interstitial F in a non-crystalline In-Ga-Zn mixed oxide (In:Ga:Zn = 1:2:1 by moles of metal), site where it relaxes to a fluoride ion in the -1 charge state, F coordinated to Zn (2.04 Å) and Ga (2.05 Å), Fermi level at the CBM, relative to ½F2 by HISS (remark: a learned potential made the glass; not checked against measurements; one site in one model) → E_f (q = -1) -3.81 eV
Cl⁻ formation from gaseous SnCl4(PH3) by electron-induced ion-pair dissociation, leaving SnCl3(PH3)⁺ by ωB97M-V//ωB97X-D3(BJ) (remark: not checked against measurements) → 0 K thermochemical limit for the reaction 6.82 eV